A Si dangling bond (backed by three Si, a centre of the Pb family) with added OH near the interface of SiO2 on Si0.75Ge0.25(110) strained to Si (0.8 Å into the Si0.75Ge0.25 from interface 2) was studied in HSE (remark: one site in one model), where its M_tot (spin) for charge state 0 equals 0.00 Bohr magnetons.
An O atom (neighbours Zn at 1.83 Å (which has 3 O), Ga at 1.86 Å (4 O), Ga at 1.91 Å (4 O); 3.4 Å from the defect) at an O vacancy (charge +2; the missing O was bonded to 2 In and 2 Zn; nearest metals Zn at 1.8 Å, In at 2.3 Å, In at 2.3 Å, Zn at 2.8 Å and Ga at 3.3 Å) in non-crystalline In–Ga–Zn oxide with [In]:[Ga]:[Zn] = 1:1:2 was studied in r²SCAN (remark: such values missed their lab check; a learned potential made the glass), where its ¹⁷O C_Q equals 3.08 MHz and its asymmetry ηQ of the quadrupole coupling tensor equals 0.43.
Within HSE, interstitial H near the interface of GeO2 on Ge(001) (0.3 Å into the amorphous GeO2 from interface 2, bonded to 1 O at charge +1, bonded to 1 O at charge -1) (remark: one site in one model; includes a wider rearrangement of the stack; the H stays a proton, with its electrons on the stack's own atoms; this method missed its lab check) is found to have a spacing of the (q/q−1) and (q+1/q) charge transition levels, U_eff = ε(q/q−1) − ε(q+1/q), at q = 0 of -0.41 eV.
Within RPBE + harmonic transition-state theory on rescaled r2SCAN geometries and vibrations, diffusion of interstitial He in TiC (titanium carbide) (Fm3̄m) (He replacing C at rest, the C atom kicked out, gas reference He at 1 bar, dilute, no compounds formed) (remark: not checked against measurements; reaching this path from the most stable site may cost more) is found to have a log10 permeability in atoms/(m·s) at 100 °C of -66.3, a log10 permeability in atoms/(m·s) at 400 °C of -29.6 and a log10 permeability in atoms/(m·s) at 800 °C of -12.5.
A Zn atom (bonded to 4 O; 3.10 Å from the defect) at an O vacancy with one H 2.2 Å away (charge -1; as H on metal; the missing O was bonded to 1 In and 2 Ga; the metals nearest to the vacant site are Ga at 1.0 Å, Ga at 1.8 Å, In at 2.7 Å, In at 3.0 Å and Zn at 3.4 Å) in non-crystalline In–Ga–Zn oxide with [In]:[Ga]:[Zn] = 2:1:1 was studied in r²SCAN (remark: not checked against measurements; a learned potential made the glass; metals trap two of the electrons, and in HSE06 such forms are almost never as stable as charge +1; without the cell's charged background, about 0.2 eV higher per unit of positive charge; with the core hole its sign may differ), where its ΔEB(Zn 1s, initial state) with respect to the pristine-film Zn average equals 0.04 eV and its Zn 1s binding energy shift without final-state effects, relative to the same atom in the absence of the defect equals -0.28 eV.
Within optB86b-vdW on r2SCAN geometries, Pd substituting for Mo (Pd_{Mo}) in MoSi₂ (molybdenum silicide) (I4/mmm) (remark: not checked against measurements; may not be converged with the cell's size) is found to have a solution energy of Pd relative to bulk Pd and bulk Mo of 2.03 eV.
An O atom (bonded to 1 Ga and 3 Zn; 3.99 Å from the defect) (the lower in shift of 2 such) at an O vacancy (charge +2; the missing O was bonded to 2 Ga and 1 Zn; nearest metals Zn at 2.8 Å, Ga at 2.9 Å, Ga at 3.0 Å, Zn at 3.0 Å and Ga at 3.3 Å) in amorphous gallium-zinc oxide (1:2 Ga:Zn) was studied in r²SCAN (remark: not checked against measurements; a learned potential made the glass; includes a lasting rearrangement of the glass; without the cell's charged background, about 0.2 eV higher per unit of positive charge; with the core hole its sign may differ), where its ΔEB(O 1s, initial state) with respect to the pristine-film O average equals 0.36 eV and its O 1s binding energy shift without final-state effects, relative to the same atom in the absence of the defect equals 0.06 eV.
Within PBEsol ΔSCF on r2SCAN+rVV10 geometries, a Ti atom (bonded to 4 Cl, and to 2 N of the surface) of intact adsorbed TiCl4 on AlN(101̄0) slab with each top Al terminated by a single NH₂ and each top N by a single H (at a coverage of 1.08/nm²) (remark: not checked against measurements; less sure, as electrons probably drifted into a level that the hole pulls down; less sure for a transition metal in a compound) is found to have a Ti 2p3/2 chemical shift referenced to the titanium atom bonded to 4 Cl in the free TiCl₄ molecule of -3.19 eV.
Within PBEsol ΔSCF on r2SCAN+rVV10 geometries, a Si atom (bonded to 4 H, and to O and Hf of the surface) of intact adsorbed SiH4 on clean (001) face of HfO₂ in the monoclinic phase (at a coverage of 0.95/nm²) (remark: not checked against measurements; the surface is metastable, as it has a lower form; at best metastable, as a reacted form is lower; a bond of the surface opens) is found to have a Si 2p3/2 chemical shift referenced to the silicon atom bonded to 4 H in the free SiH₄ molecule of 0.04 eV.
the reaction SiHCl₃* → SiHCl₂* + Cl* on Ni-terminated δ-Ni₂Si(100) (axes b < a < c) precovered with 5.7 CO per nm² (supercell area of 1.05 nm²) was studied in RPBE//rev-vdW-DF2 (remark: the layer rearranges into a higher form than its reference, and a lower one may exist; the saddle has no imaginary mode on a rigid slab; the barrier may be too low, as DFT didn't follow the whole path), where its reverse activation barrier from the separately adsorbed products equals 1.25 eV.
Within ωB97X-D3(BJ), the gas-phase reaction B(CH₃)₃ + SiH₃N(CH₃)₂ → B(CH₃)₂(N(CH₃)₂) + SiH₃CH₃ is found to have a B–N internuclear separation for the new bond in the first-listed product of 1.41 Å, a Mayer bond order of the new B-N bond in the first product of 1.37, a Hirshfeld stockholder charge on the first product's boron atom of 0.17 e, an interatomic distance R(Si-C) of the newly created bond in the second product of 1.87 Å, a MBO of the newly formed Si–C bond in product 2 of 1.10 and a Hirshfeld atomic charge of Si in the second reaction product of 0.31 e.
Within r2SCAN ΔSCF on r2SCAN+rVV10 geometries, a Si atom (in SiH3; bonded to 3 H, and to O of the surface) of the adsorbed product of the step O-H* + SiH3(NiPr2) → O-SiH3* + HNiPr2 on OH-terminated α-quartz SiO₂(0001) with 9.7 OH nm⁻² as geminal silanols (at a coverage of 0.70/nm²) (remark: not checked against measurements; the product may have lower forms) is found to have a Si 2p3/2 photoelectron binding-energy shift ΔEb, taking Si bonded to 3 H and N in gaseous SiH₃(NiPr₂) as zero of 0.95 eV, an initial-state contribution to the Si 2p3/2 core-level shift relative to Si bonded to 3 H and N in gaseous SiH₃(NiPr₂) of 1.29 eV and a ΔBE_final(Si 2p3/2) vs. gas-phase SiH₃(NiPr₂), Si with 3 H and N neighbours of -0.34 eV.
Within r2SCAN+rVV10, the etch step (*N)2(*NH)SiCl + H2O(g) → (*N)2SiCl(OH)···*NH2 (H2O adding across the Si-N back bond (to *NH)) on β-Si3N4(0001) with 6.0 Cl and 6.0 NH per nm² (1.50 nm² cell) (remark: this method missed its lab check on barriers; other bonds change too; the product isn't quite the equation's) is found to have a backward activation energy Ea,b of 1.52 eV.
Within harmonic transition-state theory on RPBE//rev-vdW-DF2, the reaction Al(dmap)I2* → AlI2* + dmap* on Al/Cu-terminated η2-CuAl(001) (axes b < c < a) (dmap: 1-dimethylamino-2-propoxide) is found to have a log10(kf/s⁻¹) at 200 °C of 6.1, a log10(kf/s⁻¹) at 300 °C of 7.4, a log10(kf/s⁻¹) at 400 °C of 8.3, a base-10 logarithm of the per-site reverse rate constant in s⁻¹ at 300 °C and unit coverages of 9.0 and a log10 of the reactive sticking coefficient at 300 °C of -6.0.
Within r²SCAN, layered hexagonal phase of AlN containing magnesium at 25% and vanadium at 12.5% of the cation sites, constrained to stay flat (fully relaxed Al₃₀Mg₁₂V₆N₄₈ supercell, one special quasi-random structure) (remark: the same calculation in HSE06 missed its lab check) is found to have a theoretical electronic band gap (counting any defect levels) of 0.48 eV.
the reaction BF3* → BF2* + F* on Ir(100) was studied in optB88-vdW//rev-vdW-DF2 (remark: the same calculation in rev-vdW-DF2 missed its lab check), where its barrier height from the adsorbed reactant to the transition state equals 0.69 eV and its transition-state level on the energy profile, with the gas-phase reactant as zero equals 0.42 eV.
Within RPBE//r2SCAN+rVV10, Br-covered GaAs(110) at a coverage of 1.5 Br atoms/nm², starting from the clean surface (1.35 nm² supercell) (remark: r2SCAN+rVV10 missed its lab check on level shifts) is found to have a shift of the vacuum level from the unmodified surface, relative to the potential deep in the slab of 0.39 eV.
Within r²SCAN, a vacancy on the O sublattice (V_{O}) in romarchite (SnO) (total magnetic moment 1 μB for q = +1 and 0 μB for q = 0) (remark: one charge is never the lowest (negative U); the carrier changes its orbital on the way; such barriers missed their lab check, and real ones can be far lower) is found to have a ΔEb for electron capture, q = +1 (classical, from potential energy curves along the configuration coordinate) of 0.00 eV.
Within r2SCAN+rVV10, a periodic (110) heterostructure of alternating SrTiO₃ and CaTiO₃ perovskite layers (1 and 3 cation planes in turn, stress-free, space group Pcc2, pseudocubic axes a ≤ b) (remark: not checked against measurements; the cell is polar, so this may be a frozen ferroelectric's response; omits the quantum motion that keeps real SrTiO3 non-polar) is found to have a P_ionic from formal oxidation states of 23.7 μC/cm².
Within PBE0-D3(BJ)/SMD//B3LYP-D4, Zr–O bond cleavage in Zr(OH)₃-OZr(OH)₃ (a cluster model of ZrO₂) by HF in aqueous solution (no additional explicit waters, 1 M etchant, path with the incoming group binding the metal first) (remark: this method missed its lab check; the metal has fewer neighbors than in many solids, so may react far more easily than its film; the metal may hold too few waters; ωB97M-V's barriers on metals are below measured ones; forms with a further bridge, which can be much lower, were left out) is found to have a Δ‡G at 25 °C (greatest increase from the reactants or any preceding local minimum) of 57.8 kJ mol⁻¹ and a log10(k_Eyring/s⁻¹) per bond at 25 °C with 1 mol/L etchant of 2.7.
gaseous Hf(NMe2)4 (name: tetrakis(dimethylamido)hafnium (TDMAH)) was studied in G0W0@ωB97X-D3(BJ)//ωB97X-D3(BJ) (remark: not checked against measurements), where its binding energy of occupied level 1, counted from the highest, with levels of like energy grouped equals 7.8 eV, its binding energy of occupied level 2, counted from the highest, with levels of like energy grouped equals 8.2 eV, its binding energy of occupied level 3, counted from the highest, with levels of like energy grouped equals 8.4 eV, its binding energy of occupied level 4, counted from the highest, with levels of like energy grouped equals 10.9 eV, its binding energy of occupied level 5, counted from the highest, with levels of like energy grouped equals 11.2 eV and its binding energy of occupied level 6, counted from the highest, with levels of like energy grouped equals 12.8 eV.
Within ωB97M-V/SMD//B3LYP-D4, water attack on cluster-modeled AlN (AlCl₂(H₂O)-NH₂) with Al-N bond rupture in aqueous solution (+3 explicit H2O, pure H2O, hydrolysis) (remark: this method missed its lab check; includes the metal's uptake of water; the metal may hold too few waters) is found to have an electronic energy of the reactant complex relative to the isolated reactants of -63.6 kJ mol⁻¹, a transition-state electronic energy for Al–N bond cleavage relative to separated reactants of -4.6 kJ mol⁻¹ and an electronic energy of the product complex relative to the isolated reactants of -64.9 kJ mol⁻¹.
the MoOCl₃ adsorbate on the silicon-terminated (110) face of Mo₃Si already covered by 17.7 additional silicon atoms per square nanometer (supercell area of 1.35 nm²) was studied in RPBE//rev-vdW-DF2 (remark: the same calculation in rev-vdW-DF2 missed its lab check on clean surfaces; the surface itself rearranges; an adsorbed state may be short-lived; the search may have missed a lower arrangement of the layer), where its adsorbate binding energy (negative = attractive) equals -1.13 eV and its coverage-induced change in adsorption energy from the clean surface (positive if weaker) equals 0.07 eV.
Within harmonic transition-state theory on optB88-vdW//rev-vdW-DF2, the reaction cyclo[C(CHCH)CH(O)CHCHCH]* + O* → cyclo[C(CHC)CH(O)CHCHCH]* + OH* on Rh(100) (remark: the same calculation in rev-vdW-DF2 missed its lab check on barriers) is found to have a lg(kf/s⁻¹) at 200 °C, site-normalised, unit coverages of 4.8, a lg(kf/s⁻¹) at 300 °C, site-normalised, unit coverages of 6.1, a lg(kf/s⁻¹) at 400 °C, site-normalised, unit coverages of 7.1 and a base-10 logarithm of the per-site reverse rate constant in s⁻¹ at 300 °C and unit coverages of 6.3.
Li substituting for Ga adjacent to Zr substituting for Ga (Li_{Ga}–Zr_{Ga}) in β-Ga₂O₃ (C2/m) (charge 0, spin 1/2, on the Ga site with 4 O at a mean 1.84 Å and the Ga site with 6 O at a mean 2.00 Å, about C1 symmetry, nucleus: O with 2 Ga at 1.89 to 2.00 Å and 1 Li at 1.94 Å, with the most spin) was studied in r2SCAN on HSE06 geometries, where its quadrupolar coupling constant χ of oxygen-17 equals -10.7 MHz and its net unpaired spin inside the atomic Voronoi polyhedron equals 0.745 electrons.
Within PBEsol ΔSCF on r2SCAN geometries, a Ti atom (bonded to 5 N at 1.96 to 2.19 Å and 1 Cl at 2.49 Å; bonded to the added Cl; 2.4 Å into the electrode from the electrode's outer plane) at Cl on N's site (in the electrode's outer plane) in a stack of TiN(001)/m-ZrO₂(010)/TiN(001) stack with 5.5 extra O atoms per nm² (remark: atoms' shifts narrowly missed their lab check; one small model of the interface) is found to have a Ti 2p3/2 BE (vs. EF, calibrated to one measured line) of 455.51 eV, a Ti 2p core-level shift relative to the mean binding energy inside the defect-free electrode of 0.02 eV, an initial-state Ti 2p CLS vs. the mean electrode-interior line without the defect of -0.03 eV and a total minus initial-state Ti 2p core-level shift, both measured from the mean line inside the electrode in the defect-free model of 0.05 eV.
Within r2SCAN + transition-state theory with r2SCAN vibrations, intermetallic Al₆Re (Cmcm) (Re-rich by 0.2 at.%) (remark: this method missed its lab check on diffusion in compounds; a lower path may exist) is found to have a diffusion activation energy Q of Al along [100] for net transport, not tracer diffusion, at 300 °C of 1.78 eV, a log₁₀ of the a-axis Al diffusivity for net mass transport (not the tracer diffusivity) in cm²/s at 100 °C of -27.1, a log₁₀ of the a-axis Al diffusivity for net mass transport (not the tracer diffusivity) in cm²/s at 300 °C of -18.7, a log₁₀ of the a-axis Al diffusivity for net mass transport (not the tracer diffusivity) in cm²/s at 400 °C of -16.4, an Arrhenius prefactor of the a-axis net-transport (non-tracer) diffusivity of Al of 0.001 cm²/s and an activation volume for net-transport (non-tracer) diffusion of Al along the a axis of 0.73 atomic volumes.
An O atom (bonded to 1 In, 1 Ga and 1 Zn; 3.69 Å from the defect) at an O vacancy (charge 0; the missing O was bonded to 1 In, 1 Ga and 1 Zn; nearest metals Ga at 1.5 Å, In at 1.8 Å, Zn at 2.5 Å, Ga at 3.3 Å and Ga at 3.5 Å) in non-crystalline In–Ga–Zn oxide with [In]:[Ga]:[Zn] = 1:4:1 was studied in r²SCAN (remark: such values missed their lab check; a learned potential made the glass), where its ¹⁷O C_Q equals 5.08 MHz and its asymmetry ηQ of the quadrupole coupling tensor equals 0.42.
Within RPBE at r2SCAN's lattice, Fe substituting for Ga adjacent to Si substituting for Ga (Fe_{Ga}–Si_{Ga}) in wurtzite GaN (charge 0, C1 symmetry, local vibrational mode: the 2nd highest of 8, mainly a stretch of N-Si) (remark: may lie within the host's longitudinal optical band) is found to have a harmonic vibrational frequency of 765 cm-1.
the gas-phase Ti(C₂H₅)₂F₂···Zn(C₂H₅)₂ adduct formed prior to ligand exchange to Ti(C₂H₅)₃F and Zn(C₂H₅)F (spin-zero state) was studied in ωB97X-D3(BJ), where its ΔS(298 K, 1 bar) relative to separated reactants equals -177.2 J/(mol K) and its overall charge on the first reactant's atoms by Hirshfeld (stockholder) partitioning equals -0.01 e.
Within transition-state theory on PBEsol, a single Bi adatom at a B step (with a triangular microfacet) of Ti(0001) (remark: the same calculation in r2SCAN+rVV10 missed its lab check on barriers; the program warned about an electronic state; the prefactor is assumed, and may be tenfold off; only a scale, as the barrier is under 3 kT) is found to have a step-down rate per path via exchange with a step-edge atom at 25 °C of 4.1e+11 s⁻¹, a step-down rate per path via exchange with a step-edge atom at 100 °C of 4.9e+11 s⁻¹, a step-down rate per path via exchange with a step-edge atom at 250 °C of 6e+11 s⁻¹ and a step-down rate per path via exchange with a step-edge atom at 400 °C of 6.7e+11 s⁻¹.
A Zn atom (bonded to 4 O; 3.81 Å from the defect) at an O vacancy holding two H (charge 0; as two H on metals; the missing O was bonded to 4 Zn; nearest metals Zn at 2.0 Å, Zn at 2.1 Å, Zn at 2.4 Å, Zn at 2.8 Å and Zn at 2.9 Å) in amorphous gallium-zinc oxide (1:5 Ga:Zn) was studied in r²SCAN (remark: such values missed their lab check; a learned potential made the glass; includes a lasting rearrangement of the glass), where its electric quadrupole interaction constant C_Q(⁶⁷Zn) equals 20.0 MHz and its asymmetry ηQ of the quadrupole coupling tensor equals 0.89.